crystal, symmetry, system, method, remark, result, observed
Mg2Hg4SeS5, "P1, triclinic", -, optB88-vdW, doubtful: it includes the strain energy of another functional's geometry, enthalpy of mixing ΔH_mix from the Cm end members MgHg2S3 and MgHg2Se3 5.644 meV per atom, -
RhZn2Ga(0001), "P63/mmc, hexagonal", 11.9 Å thick film, DFT (LDA), doubtful: it includes the strain energy of another functional's geometry, surface energy 1.29 J/m2, -
ordered Ge0.6Si0.4, "I-4m2, tetragonal", "Al at the Si position (site 1 of 2), site fraction 1/20", DFT-PBEsol, -, theoretical largest energy gap near the Fermi level 0.316 eV; theoretical electronic gap between occupied and empty levels 0.000 eV, "Ge0.6Si0.4 (alloy, amorphous): optical gap 1.53 eV (film, hydrogenated (about 10 at.% H), E04 gap (absorption 10^4 cm-1), photothermal deflection spectroscopy)"
YLu2ScO6, "R3, rhombohedral", "S at the O position (site 1 of 2), site fraction 1/24", DFT-HSE06, -, theoretical largest energy gap near the Fermi level 5.331 eV; theoretical electronic gap between occupied and empty levels 5.331 eV, -
PdTl2Br2Cl4(100), "I4/mmm, tetragonal", 6.9 Å thick film, SG4, -, electron affinity χ 5.81 eV, -
CaPtAuAl2, "P4/nmm, tetragonal", -, PET-OMAD-S (machine-learned potential), -, G_Hill 20.47 GPa; Young's modulus E in the Hill approximation 57.33 GPa; elastic modulus C11 122.5 GPa; elastic modulus C12 65.60 GPa; elastic modulus C13 94.26 GPa; elastic modulus C33 130.0 GPa, -
TaMnGe, P-62m, "W substituting for Ta, 1 in 9", BLYP, -, density of electronic states g(E) within roughly 0.4 eV on either side of the Fermi level 0.734 states/eV per atom; spin polarization near E_F 7.91 %; net magnetic moment of the simulation cell (spin only) 7.071 μ_B; largest atomic spin magnetic moment 0.995 μ_B, -
CeSI(001), "Pbca, orthorhombic", 11.1 Å thick film, DFT-PBEsol, -, average nearest-neighbor distance 2.833 Å; slab thickness d between the centres of the outermost atoms 10.39 Å; minimum interatomic distance 2.572 Å, -
CoCu2Al2(110), "I4mm, tetragonal", 8.4 Å thick film, DFT-HSE06, -, WF 4.63 eV, -
KBiSTe(11-20), "R3m, rhombohedral", 8.6 Å thick film, DFT-PBEsol, -, electron affinity χ 2.92 eV, -
LiFeO3, R-3, "Mn substituting for Fe, 1 in 8", DFT-r2SCAN, -, net magnetic moment of the simulation cell (spin only) 0.999 μ_B; largest atomic spin magnetic moment 2.460 μ_B, -
NbCr6SnGe5, "P-6m2, hexagonal", -, MACE-MPA-0 (machine-learned potential), -, enthalpy of formation 0.02 eV/atom, -
Sc7CoBr12, "R-3, rhombohedral", "Se at the Br position (site 1 of 2), 4.17% Se-doped", DFT-r2SCAN, -, "cell parameter a 13.91 Å; c-axis length 9.634 Å; ⟨d_NN⟩ (dopant site, 3-fold coordination) 2.651 Å; lattice volume change on a per-atom basis -0.557 %", -
TiSe, P-6m2, "S substituting for Se, 1 in 18", DFT-PBEsol, -, substitution energy E_sub -0.66 eV, -
RbCu4Se3, "P4/mmm, tetragonal", -, DFT-PBEsol, -, density of electronic states g(E) within roughly 0.4 eV on either side of the Fermi level 0.473 states/eV per atom, -
Rh6Bi3Te8Se, "P1, triclinic", closely spaced dopants, DFT-r2SCAN, -, cell parameter a 9.652 Å; b lattice parameter 9.592 Å; c-axis length 9.675 Å; minimum distance between the two selenium atoms 3.433 Å, -
In7P5Sb2, "R3m, rhombohedral", -, DFT-r2SCAN, -, cell parameter a 4.303 Å; c-axis length 74.13 Å, -
BaSr2CaSb2O, "I4mm, tetragonal", -, DFT-HSE06, -, bulk elastic modulus 36 GPa, -
Nb3Ru(001), "Cmcm, orthorhombic", 6.8 Å thick film, DFT-r2SCAN, -, density of electronic states g(E) within roughly 0.2 eV on either side of the Fermi level 0.943 states/eV per atom, -
Ti2FeIn, -, "slab model of the (110) surface, film thickness ~8 Å, plane indexed on the ordered lattice", DFT (LDA), -, WF 4.60 eV, -
Zr4Co7Ge6, "Im-3m, cubic", "Ni at the Ge position, site fraction 1/12", DFT-PBEsol, -, density of electronic states g(E) within roughly 0.4 eV on either side of the Fermi level 0.566 states/eV per atom, -
Mg3Y3PtSi2(10-10), "P-62m, hexagonal", 18.6 Å thick film, DFT-r2SCAN, -, surface energy 1.36 J/m2, -
NbMo2Pt2Si6, "Cm, monoclinic", -, PET-OMAD-S (machine-learned potential), -, bulk elastic modulus 192 GPa, -
spinel GeCu2O4, -, "Si at the Ge position, site fraction 1/4", DFT-PBEsol, doubtful: it relaxed to a cell whose proportions differ from the given one's by over 8%, net magnetic moment of the simulation cell (spin only) 0.000 μ_B; largest atomic spin magnetic moment 0.566 μ_B, -
Ta4AlC3, "P63/mmc, hexagonal", -, EV93, -, density of electronic states g(E) within roughly 0.4 eV on either side of the Fermi level 0.317 states/eV per atom, -
Cs2CaCdI6(10-10), "P-3m1, trigonal", 21.4 Å thick film, PBEsol+D3(BJ), -, theoretical E_g 2.43 eV, -
ordered FeS0.5Se0.5, "P4mm, tetragonal", "Br at the S position, site fraction 1/8", rVV10, doubtful, density of electronic states g(E) within roughly 0.4 eV on either side of the Fermi level 0.738 states/eV per atom; spin polarization near E_F -2.92 %; net magnetic moment of the simulation cell (spin only) 5.497 μ_B; largest atomic spin magnetic moment 2.081 μ_B, -
CrP2(100), "C2/m, monoclinic", 7.1 Å thick film, PBEsol+DMFT, -, maximum PM-phase persistent d-shell moment 0.404 μ_B; highest instantaneous on-site magnetic moment of the d electrons 1.954 μ_B; quasiparticle mass renormalization 1.351, -
kotulskite (PdTe), P63/mmc, "(11-20) surface, 10.4 Å film", DFT (LDA), -, density of electronic states g(E) within roughly 0.2 eV on either side of the Fermi level 0.593 states/eV per atom, -
δ-Al3Ni2, -, "Cu at the Al position (6-fold site), site fraction 1/18", AM05, -, density of electronic states g(E) within roughly 0.4 eV on either side of the Fermi level 0.342 states/eV per atom, -
Y3Sb2Se(11-20), "P-3m1, trigonal", 8.5 Å thick film, HISS+SOC, doubtful: it includes the strain energy of another functional's geometry, surface energy 1.06 J/m2, -
ZnGeO3 ilmenite, -, "Te at the Zn position, site fraction 1/8", DFT-r2SCAN, -, substitution energy E_sub 6.28 eV, -